crystal  system  functional  remark  H/D KIE for the reverse step at 125 °C  H/D KIE for the reverse step at 400 °C
three-coordinated Si defect (2 × N, 1 × O neighbors) near the interface of Si(001) with Si$_{2}$N$_{2}$O  3.4 Å into the amorphous Si2N2O from interface 2, total charge 0, reaction: Si• + HF → Si-F + H  r²SCAN + harmonic transition-state theory  one path at one site in one model; the released atom ends up bonded, not free; an end point may not be fully relaxed; more than one step, with one saddle converged; only H's modes are counted; no tunnelling; not checked against measurements  1.9  1.6
O vacancy near the SiO$_{2}$/strained-Si$_{0.75}$Ge$_{0.25}$(001) interface, strain set by Si  5.7 Å into the amorphous SiO2 from interface 1, total charge +1, reaction: Si-H-Si → Si-Si + H on a nearby anion  r²SCAN + harmonic transition-state theory  one path at one site in one model; the products have a lower arrangement; only H's modes are counted; no tunnelling; not checked against measurements  3.7  2.2
Si3≡Si• dangling bond near the HfO$_{2}$/Si(001) interface  0.7 Å into the Si from interface 2, the lower (001) face of Si against HfO2, total charge 0, reaction: Si-H + NH3 → Si-NH2 + H2  r²SCAN + harmonic transition-state theory  one path at one site in one model; an end point may not be fully relaxed; more than one step, with one saddle converged; the products have a lower arrangement; only H's modes are counted; no tunnelling; not checked against measurements  0.9  1.2